DFT results

Compound & Symmetry & Theory & Result \\
\hline
grossular garnet Ca$_{3}$Al$_{2}$Si$_{3}$O$_{12}$ & - & r²SCANh & optical permittivity ε$_{opt}$ 2.98 \\
D022 VNi3 & I4/mmm & vdW-DF-cx & spin moment at the V site 0.00 μB; spin moment at the Ni site 0.00 μB \\
crednerite CuMnO$_{2}$ & - & r2SCAN & computed energy band gap 0.88 eV \\
PbFeO(BO$_{3}$) & Pnma & r²SCAN0 & computed smallest direct gap 4.81 eV \\